crystal & space group & system & method & EA [eV] \\
\hline
In2 Se1 Te3 Zn1 & #1 & (001)-oriented surface, outermost layer half a layer of In, subsurface 2 Te, from the bulk band edges & hybrid DFT (HSE06) & 3.60 \\